First-principles data

Calculations on CaScPt2 (space group Fm-3m) (wavelength: 633, thickness: 10) with DFT-PBEsol yield a least plasma energy over polarisations of 6.62 eV, a ratio of the second-greatest to the greatest of the three principal plasma energies of 1, a reflectance at 633 nm of 62 %, a plasmonic quality −ε1/ε2 at 633 nm of 0.79, a lightness L* of 80 and a redness a* of -2. Calculations on BaAgSn (space group P63/mmc) with r²SCAN+rVV10 yield a least plasma energy over polarisations of 1.74 eV, a share of sunlight that a flat surface absorbs of 46 %, a plasmonic quality −ε1/ε2 at 1064 nm of 0.00, a reflectance at 1064 nm of 55 %, a transmittance of daylight through a film 10 nm thick of 55 % and a contrast of the reflectance between polarisations at 1064 nm of 28 points. With DFT-PBEsol, we obtain for CaZn2Al2 (space group I4/mmm, tetragonal) (wavelength: 633, thickness: 10) a least plasma energy over polarisations of 6.01 eV, a ratio of the second-greatest to the greatest of the three principal plasma energies of 1, a reflectance at 633 nm of 59 %, a plasmonic quality −ε1/ε2 at 633 nm of 0.03, a lightness L* of 83 and a redness a* of -5. Calculations on cubic BaNbO3 (wavelength: 633, thickness: 10) with DFT-PBEsol yield a least plasma energy over polarisations of 4.78 eV, a width of the clear window above the lowest plasmon of 0.42 eV, a reflectance at 633 nm of 60 %, a plasmonic quality −ε1/ε2 at 633 nm of 1.77, a lightness L* of 37 and a redness a* of 57.